DFT results

At the DFT (PBEsol) level, SrMgYTaO6 (space group F-43m) shows a hole conductivity effective mass (directional harmonic mean) of 1.121 mₑ.

According to DFT (PBEsol), tetragonal BaZrN2 (space group P4/nmm, tetragonal) (+3% axial strain in the [001] direction) has a hole conductivity effective mass (directional harmonic mean) of 0.465 mₑ, an energy relative to the unstrained structure of 4.226 meV/atom and a uniaxial stress (+ tensile, − compressive) of 2.535 GPa.

According to HSE06+D3, rhombohedral C5N4 (space group R3c, rhombohedral) (3 GPa) (remark: doubtful) has a hole conductivity effective mass (directional harmonic mean) of 2.389 mₑ.

According to r²SCAN-L, trigonal Sr3Y2MoO9 (space group P-3m1, trigonal) (lattice fixed to that of Ba3Y2MoO9) has a hole conductivity effective mass (directional harmonic mean) of 1.446 mₑ.

At the rev-vdW-DF2 level, orthorhombic osmium(IV) chloride (space group Cmmm, orthorhombic) (remark: doubtful: the gap is so narrow that the bands may be inverted) shows a hole conductivity effective mass (directional harmonic mean) of 2.011 mₑ.

According to LAK, In2AlP2As (space group P3m1) (-0.8% biaxial strain in the (0001) plane) has a hole conductivity effective mass (directional harmonic mean) of 0.274 mₑ.

According to r²SCAN-L, monoclinic Cs4HClBr2 (space group P2/m, monoclinic) (remark: doubtful) has a hole conductivity effective mass (directional harmonic mean) of 4.042 mₑ.

According to DFT (PBEsol), triclinic Sc3AuO6 (space group P-1, triclinic) has a hole conductivity effective mass (directional harmonic mean) of 1.689 mₑ.

According to r²SCAN+D3(BJ), monoclinic C10H6Ga2F4N4 (space group C2/m, monoclinic) (+3% axial strain in the [001] direction) (remark: doubtful) has a hole conductivity effective mass (directional harmonic mean) of 3.111 mₑ.

According to SCAN, Bi2CN2O2 (space group P63/mmc) has a hole conductivity effective mass (directional harmonic mean) of 1.681 mₑ.

At the r²SCAN+SOC level, macedonite (lead titanium oxide) shows a hole conductivity effective mass (directional harmonic mean) of 0.542 mₑ.

At the HLE16 level, tetragonal AuAlS2 (space group P42/m, tetragonal) shows a hole conductivity effective mass (directional harmonic mean) of 1.482 mₑ.